First-principles data

a 3-atom manganese cluster supported on the bare (101̄0) surface of wurtzite ZnO (most stable horizontal arrangement) was studied in r²SCAN+rVV10, where its shortest Mn-Mn distance within the cluster equals 2.74 Å, its shortest distance to a surface O atom equals 1.98 Å, its net Bader charge on the cluster equals 2.02 e, its net Hirshfeld spin moment on the cluster equals 4.8 μB and its adhesion energy against the free cluster frozen in this shape (positive if bound) equals 6.44 eV.